Formula  Symmetry  Case  Theory  In Bader charge (mean of 2 atoms, 3.0 Å from defect centre) [e]  O Bader charge (mean of 2 atoms, 3.1 Å from defect centre) [e]  Zn Bader charge (mean of 2 atoms, 3.1 Å from defect centre) [e]  Bader charge of one O atom 3.4 Å from the defect center [e]  Bader charge of one O atom 3.8 Å from the defect center [e]  Bader charge of one O atom 3.9 Å from the defect center [e]
InGaZnO4  P2/m  interstitial O, Ga and Zn ordered in rows, charge 0, on the O site with 1 Ga at 1.94 Å and 3 In at 2.21 to 2.23 Å  DFT (r2SCAN)  1.94  -1.28  1.33  -1.30  -1.31  -1.30